Compound	Space group	System	Method	Remark	Result
ScAl	Pm-3m	Sc–vacancy pair on the Al sublattice	RPBE	not checked against measurements	binding energy (positive if they attract) (Al vacancy and Sc on Al's site) -0.02 eV
unterminated Ru(0001) vs. β-Si3N4(0001) functionalized with OH at 6.0/nm² and NH at 6.0/nm²	-	initial uptake of dicarbonyl(cyclopentadienyl)(ethyl)ruthenium with no inhibitor, p_precursor = 10 Pa	transition-state theory on rev-vdW-DF2//r²SCAN+rVV10 (no better than guessing on published processes)	this method missed its lab check on sticking probabilities; first steps on ideal surfaces, not a film's selectivity; the slab has a lower form; this approach missed its lab check on selectivity; uptake on Ru(0001) may be too high	log10 of the uptake rate on Ru(0001) over that on hydroxylated Si3N4 (150 °C) 13.2; log10 of the uptake rate on Ru(0001) over that on hydroxylated Si3N4 (250 °C) 11.7; log10 of the uptake rate on Ru(0001) over that on hydroxylated Si3N4 (350 °C) 10.6
an S vacancy near the interface of amorphous HfO2 on monolayer MoS2	-	1.5 Å into the monolayer MoS2 from interface 1, total charge +1, reaction: H in the S vacancy → the vacancy + H on a nearby anion	r²SCAN+rVV10 + harmonic transition-state theory	one path at one site in one model; only H's modes are counted; no tunnelling; not checked against measurements	kinetic isotope effect on the forward rate, hydrogen over deuterium (at 125 °C) 1.1; kinetic isotope effect on the forward rate, hydrogen over deuterium (at 400 °C) 1.2
the gas-phase dissociation MnMe → Mn + CH3	-	-	ωB97M-V//ωB97X-D3(BJ)	not checked against measurements; a ground state's spin is unsure	bond dissociation energy at 0 K 1.18 eV
4H-SiC	P63mc	Co on Si's site, 4H polytype, charge -2, spin 3/2, on the hexagonal site of Si, about C3v symmetry, nucleus: C with 3 Si at 1.82 Å and 1 Co at 2.03 Å, 2.03 Å from the atom with the most spin	r²SCAN on HSE06 geometries	in a test radical the isotropic part was over 25% off the all-electron value	isotropic ¹³C hyperfine coupling a 3.94 MHz; axial ¹³C hyperfine coupling b (A∥ = a + 2b) 2.26 MHz
bixbyite In2O3	-	scandium-on-indium substitution (ScIn), on In bonded to 6 O at 2.19 Å on average, magnetization 1 μB per cell at charge +1 and 0 μB per cell at charge 0	hybrid DFT (HSE06)	such energies were too low in their lab check	vertical emission energy if radiative (electron capture at charge +1) 1.30 eV
addition reaction OsO4 + H2 → OsO2(OH)2 in the gas phase	-	-	transition-state theory with Eckart tunneling on PBE0-D3(BJ)//ωB97X-D3(BJ)	not checked against measurements; may be far slower at low pressure	log10 of the rate constant in cm³ molecule⁻¹ s⁻¹ (100 °C, high-pressure limit) -24.1; log10 of the rate constant in cm³ molecule⁻¹ s⁻¹ (200 °C, high-pressure limit) -21.6; log10 of the rate constant in cm³ molecule⁻¹ s⁻¹ (300 °C, high-pressure limit) -19.9; log10 of the rate constant in cm³ molecule⁻¹ s⁻¹ (400 °C, high-pressure limit) -18.6
In-Zn-O in the amorphous phase (In:Zn at. ratio 1:1)	-	O atom (bonded to 4 In; 1.66 Å from the defect) at interstitial H (charge +1; as a hydroxyl; nearest metals Zn at 2.4 Å, In at 2.5 Å, Zn at 2.6 Å, In at 2.6 Å and In at 2.7 Å)	LAK on r²SCAN geometries	such values missed their lab check; a learned potential made the glass; the sign means little, as η is near 1	quadrupole coupling C_Q of ¹⁷O 1.23 MHz
a-Si3N4 with 4.3 NH2/nm² and 4.3 NH/nm²	-	reaction Ru(PhEt)(Et-chd) → Ru(PhEt)* + Et-chd (Ru(PhEt)(Et-chd) = (1-ethyl-1,4-cyclohexadiene)(ethylbenzene)ruthenium) at a full inhibitor layer of acetylacetone (enol) (bound by Hacac + NH2* → C5H7O2* + NH3; 3.4 per nm²), less one molecule per cell,, in-plane cell area 1.16 nm²	r²SCAN+rVV10	not checked against measurements; its edge-sharing tetrahedra may be unusually reactive; one patch of a glass that a learned potential made; the slab has a lower form	reaction energy (from the separated reactants to the separated products) 2.24 eV
CuAl	C2/m	W on Cu's site, the 2a Cu site, cell with β = 125°	RPBE	not checked against measurements	formation energy relative to that of W's most stable site (extreme Cu-rich limit, where a native defect costs no energy) 0.68 eV; formation energy relative to that of W's most stable site (extreme Al-rich limit, where a native defect costs no energy) 0.68 eV; formation energy relative to that of W's most stable site (chemical potentials midway between their two extremes) 0.68 eV
amorphous HfO2 with 6.7 OH per nm²	-	reaction ZrCl4 → ZrCl3* + Cl*, 1.19 nm² cell	rev-vdW-DF2//r²SCAN+rVV10	r2SCAN+rVV10 missed its lab check on barriers; includes a surface proton's move; one patch of a glass that a learned potential made	activation barrier (from the adsorbed state) 0.90 eV
incoming H atom adsorbed on Mo(110) with 11.4 O per nm² already on the surface	-	slab cell with a surface area of 1.75 nm²	RPBE//rev-vdW-DF2	the same calculation in rev-vdW-DF2 missed its lab check on clean surfaces; the layer has a lower arrangement that the search missed; the clean surface's cell may differ in width	change in adsorption energy from the clean surface (positive if weaker) 0.33 eV
isolated neutral Pd–Lu diatomic system	-	ΔE = E_pair − ΣE_atom, lowest electronic state identified	scalar-relativistic Hartree-Fock	not checked against measurements	interaction energy (0.8 Å apart) 625.5 eV; interaction energy (0.9 Å apart) 368.1 eV; interaction energy (1 Å apart) 221.2 eV; interaction energy (1.1 Å apart) 135.8 eV; interaction energy (1.2 Å apart) 84.40 eV; interaction energy (1.3 Å apart) 52.59 eV
the reaction AlH(acac)* → AlH* + acac* on Rh(111)	-	acac: acetylacetonate	harmonic transition-state theory on RPBE//rev-vdW-DF2	-	log10 of the forward rate constant in s⁻¹ (200 °C) -16.2; log10 of the forward rate constant in s⁻¹ (300 °C) -11.4; log10 of the forward rate constant in s⁻¹ (400 °C) -8.0; log10 of the backward rate constant in s⁻¹ (300 °C, per site at unit coverages) 10.0
gaseous HfF(NH2)	-	name: amidofluorohafnium	PBE0-D3(BJ)//ωB97X-D3(BJ)	not checked against measurements	anion vertical detachment energy 0.70 eV
cubic BAs	F-43m	interstitial N, charge -1	r²SCAN + T-matrix	not checked against measurements; rough, as an atom is too loosely held to be harmonic	resonant phonon-scattering frequency 1.8 THz
gas-phase ligand-exchange reaction WF6 + SiH2I2 → WF5I + SiH2FI	-	-	r²SCAN-D4//ωB97X-D3(BJ)	not checked against measurements	reaction enthalpy at 298 K 2.9 kJ/mol
Al3Nb	I4/mmm	magnesium-on-aluminum substitution (MgAl), 2b sublattice of Al, Strukturbericht D0_22	DFT (r2SCAN)	-	relaxation volume (256-site supercell) 4.3 Å³; distance from the defect atom to the nearest Nb atom 2.77 Å; Bader charge of the Mg defect atom 1.51 e
gas-phase reaction Fe(OAc)3 → Fe(OAc)2 + OAc	-	-	ωB97M-V//PBE0-D3(BJ)	not checked against measurements	bond dissociation enthalpy at 298 K 276.6 kJ/mol; Gibbs energy of reaction at 298 K and 1 bar 221 kJ/mol; Gibbs energy of reaction at 500 K and 1 bar 182 kJ/mol; Gibbs energy of reaction at 700 K and 1 bar 144 kJ/mol
reaction HMe-amd* → Me-amd* + H* on Ni(111)	-	HMe-amd: N,N'-dimethylacetamidine, Me-amd: N,N'-dimethylacetamidinate	harmonic transition-state theory on rev-vdW-DF2	this method missed its lab check on barriers	log10 of the forward rate constant in s⁻¹ (200 °C) 9.8; log10 of the forward rate constant in s⁻¹ (300 °C) 10.7; log10 of the forward rate constant in s⁻¹ (400 °C) 11.3; log10 of the backward rate constant in s⁻¹ (300 °C, per site at unit coverages) 6.0; log10 of the reaction probability per collision from the gas (300 °C) 0.0
Ta(NMe2)5 adsorbed on Si(100)-(2×1), with one F on each dimer atom	-	coverage 0.85 per nm², reacted: split into TaC8H24N4F (with F from the surface, unbound) and C2H6N (on Si), 1 Ta-N bond opened	RPBE-D3//r²SCAN+rVV10	not checked against measurements; other products may be lower	reactive adsorption energy from the gas (negative if exothermic) -1.28 eV
B(OH)2-OSi(OH)3 in an aqueous medium	-	reactant, before attack at the bond written as a dash	B3LYP-D4/C-PCM	-	B-O distance (bond to the leaving group) 1.375 Å
hydroxylated monoclinic ZrO2(-111), with 4.5 bridging OH per nm²	-	reaction O-H* + O-Zr(NEtMe)3* → (O)2Zr(NEtMe)2* + HNEtMe (later ligand exchange; following O-H* + Zr(NEtMe)4 → O-Zr(NEtMe)3* + HNEtMe; the grafted Zr is bonded to two O of the surface), 1.33 nm² cell	ωB97M-V//r²SCAN+rVV10	not checked against measurements; other bonds change too	reaction energy (to the separated products) 1.66 eV; desorption energy of the gaseous product 0.92 eV
the fourth transition state in the aqueous cleavage of the Si-N bond of SiH(NH2)2-NHSiH3 (a cluster model of hydrogen-rich nitride or polysilazane) by HF	-	3 further explicit waters, etchant at 1 mol/L, associative path; at this point: H transfer	ωB97M-V/SMD//B3LYP-D4	-	Si-N Wiberg bond order (bond to the leaving group) 0.51; intrinsic atomic orbital charge on the central Si 1.56 e; intrinsic atomic orbital charge on the leaving N -1.02 e
alpha-Al2O3	-	iron-on-aluminum substitution (FeAl), charge -2, spin 3/2, about C3 symmetry, nucleus: Al with 6 O at 1.77 to 2.03 Å, 3.1 Å from the atom with the most spin, mean of 3 alike	hybrid DFT (HSE06)	the isotropic part lacks core polarization	principal ²⁷Al hyperfine value (smallest in size) 0.01 MHz; principal ²⁷Al hyperfine value (middle in size) -0.03 MHz; principal ²⁷Al hyperfine value (largest in size) 2.02 MHz
removal of one neutral chlorine atom from a free, rearranged PbOCl⁺ ion to leave PbO⁺	-	-	ωB97M-V//ωB97X-D3(BJ)	not checked against measurements	dissociation energy at 0 K 2.69 eV
Ga2O3 in the amorphous phase	-	O atom (bonded to 3 Ga at 1.78 to 1.93 Å), quenched sample no. 2, free of defects	LAK on r²SCAN geometries	such values missed their lab check; a learned potential made the glass	quadrupole coupling C_Q of ¹⁷O 4.87 MHz
Ce-doped tetragonal ZrO2 (P42/nmc) with 6.25% of the cation sites substituted	-	εxx = εyy = -3% referred to the polar phase's (111) plane, this phase's own lowest-energy orientation, one SQS realization, Zr30Ce2O64	DFT (LDA)	the same calculation in r2SCAN+rVV10 missed its lab check; the tetragonal cell is distorted, and is tetragonal only on average	energy relative to the polar Pca21 film -43.7 meV per formula unit
hydrogen interstitial in melt-quenched amorphous InGaZnO4 (3 K/ps)	-	OH species in charge state -1, O–Ga bond length 1.86 Å, O–Zn bond length 1.95 Å, nonbonded H···O 1.67 Å to the next O	DFT (r2SCAN)	a learned potential made the glass; this method's wavenumbers just missed their lab check	harmonic O-H stretch wavenumber 3107 cm-1; O-H bond length 0.993 Å; Bader charge of H 0.62 e
amorphous In-Ga-Zn oxide (In:Ga:Zn = 2:1:2)	-	In atom (with a share of the trapped electrons; neighbours O at 2.14, 2.28 and 2.50 Å; nearest metal Zn at 2.94 Å; 2.51 Å from the defect) at an O vacancy holding one H (charge -1; as H on metal; the missing O was bonded to 1 In, 1 Ga and 1 Zn; nearest metals Ga at 1.8 Å, Zn at 2.0 Å, In at 2.5 Å, Zn at 3.0 Å and Zn at 3.3 Å)	DFT (r2SCAN)	such values missed their lab check, which had only other elements; a learned potential made the glass; it may ionize in a larger cell; metals trap two of the electrons, and in HSE06 such forms are almost never as stable as charge +1; includes a lasting rearrangement of the glass	quadrupole coupling C_Q of ¹¹⁵In -283 MHz; field-gradient asymmetry η 0.89
D0a MoNi3	-	cell chosen so that a < b	hybrid DFT (HSE06)	not checked against measurements; this method has a lower state, which isn't used	Fermi surface area summed over both spins 29.3 Å⁻²; mean Fermi velocity 4.80 ×10⁵ m/s; density of states at the Fermi level 0.507 states/(eV atom)
La(CF3)⁺ (isomerized) + CF3 + 2e⁻ channel in electron-impact ionization of gas-phase La(CF3)2	-	-	ωB97M-V//ωB97X-D3(BJ)	not checked against measurements; the neutral has a lower form	thermochemical threshold energy at 0 K 7.18 eV